InMg2Sr8 [Imm2, no. 44] / r2SCAN meta-GGA / absolute value of the nuclear quadrupole coupling constant of indium: 124 MHz / highest nuclear quadrupole resonance frequency of indium: 20.6 MHz
Mg2Pd2Si [C2/c] / r2SCAN meta-GGA / absolute value of the nuclear quadrupole coupling constant of palladium: 183 MHz / highest nuclear quadrupole resonance frequency of palladium: 53.1 MHz / Si-site Vzz: -3.22 ×10²¹ V/m² / EFG asymmetry parameter η at the Si site: 0.33
TlRaIO6 [P312] / r2SCAN meta-GGA / absolute value of the nuclear quadrupole coupling constant of iodine: 21.7 MHz / highest nuclear quadrupole resonance frequency of iodine: 6.52 MHz / O-site Vzz: 13.8 ×10²¹ V/m² / EFG asymmetry parameter η at the O site: 0.50 / absolute value of the nuclear quadrupole coupling constant of oxygen: 8.56 MHz / highest nuclear quadrupole resonance frequency of oxygen: 2.46 MHz
MoSc2Ge2 [P4/mbm, no. 127] / r2SCAN meta-GGA / absolute value of the nuclear quadrupole coupling constant of molybdenum: 5.47 MHz / highest nuclear quadrupole resonance frequency of molybdenum: 1.64 MHz / Ge-site Vzz: 7.51 ×10²¹ V/m² / EFG asymmetry parameter η at the Ge site: 0.59 / absolute value of the nuclear quadrupole coupling constant of germanium: 35.6 MHz / highest nuclear quadrupole resonance frequency of germanium: 5.76 MHz
Np3ScRb2O12 [C2/m, no. 12] / r2SCAN+U / absolute value of the nuclear quadrupole coupling constant of scandium: 4.99 MHz / highest nuclear quadrupole resonance frequency of scandium: 1.03 MHz
LaMgPd [P-62m] / r2SCAN meta-GGA / absolute value of the nuclear quadrupole coupling constant of magnesium: 2.54 MHz / highest nuclear quadrupole resonance frequency of magnesium: 0.751 MHz
Bi2O2S [C2/c] / r2SCAN meta-GGA / absolute value of the nuclear quadrupole coupling constant of oxygen: 3.15 MHz / highest nuclear quadrupole resonance frequency of oxygen: 0.874 MHz / S-site Vzz: 4.10 ×10²¹ V/m² / EFG asymmetry parameter η at the S site: 0.01 / absolute value of the nuclear quadrupole coupling constant of sulfur: 6.87 MHz / highest nuclear quadrupole resonance frequency of sulfur: 3.44 MHz
MnRbTe2 [I-4m2, no. 119] / r2SCAN+rVV10 / absolute value of the nuclear quadrupole coupling constant of manganese: 6.92 MHz / highest nuclear quadrupole resonance frequency of manganese: 2.08 MHz / Te-site Vzz: -5.09 ×10²¹ V/m² / EFG asymmetry parameter η at the Te site: 0.44
GaTaZr [Ima2, no. 46] / r2SCAN meta-GGA / absolute value of the nuclear quadrupole coupling constant of tantalum: 906 MHz / highest nuclear quadrupole resonance frequency of tantalum: 182 MHz / Ga-site Vzz: 6.59 ×10²¹ V/m² / EFG asymmetry parameter η at the Ga site: 0.06 / absolute value of the nuclear quadrupole coupling constant of gallium: 27.2 MHz / highest nuclear quadrupole resonance frequency of gallium: 13.6 MHz
Ga2ZnIr2NiHf3 [Amm2, no. 38] / r2SCAN meta-GGA / absolute value of the nuclear quadrupole coupling constant of zinc: 7.57 MHz / highest nuclear quadrupole resonance frequency of zinc: 2.22 MHz / Ga-site Vzz: 3.60 ×10²¹ V/m² / EFG asymmetry parameter η at the Ga site: 0.68 / absolute value of the nuclear quadrupole coupling constant of gallium: 14.9 MHz / highest nuclear quadrupole resonance frequency of gallium: 8.00 MHz
In2Cu4MnTi [P4/mmm, no. 123] / r2SCAN meta-GGA / absolute value of the nuclear quadrupole coupling constant of manganese: 2.81 MHz / highest nuclear quadrupole resonance frequency of manganese: 0.844 MHz / Cu-site Vzz: 0.18 ×10²¹ V/m² / EFG asymmetry parameter η at the Cu site: 0.79 / absolute value of the nuclear quadrupole coupling constant of copper: 0.979 MHz / highest nuclear quadrupole resonance frequency of copper: 0.538 MHz
TaZr [P4/nmm, no. 129] / r2SCAN meta-GGA / absolute value of the nuclear quadrupole coupling constant of tantalum: 1209 MHz / highest nuclear quadrupole resonance frequency of tantalum: 259 MHz
C18H26K2N2O4S4 [P-1, no. 2] / r2SCAN+rVV10 / absolute value of the nuclear quadrupole coupling constant of nitrogen: 4.25 MHz / highest nuclear quadrupole resonance frequency of nitrogen: 3.20 MHz
SrB2Cl8 [C2/c, no. 15] / r2SCAN+rVV10 / absolute value of the nuclear quadrupole coupling constant of boron: 0.711 MHz / highest nuclear quadrupole resonance frequency of boron: 0.381 MHz
CuPdSb4 [P2_1/c, no. 14] / r2SCAN meta-GGA / absolute value of the nuclear quadrupole coupling constant of copper: 5.28 MHz / highest nuclear quadrupole resonance frequency of copper: 2.67 MHz
double perovskite MnCoNd2O6 / r2SCAN+U / absolute value of the nuclear quadrupole coupling constant of manganese: 4.76 MHz / highest nuclear quadrupole resonance frequency of manganese: 1.34 MHz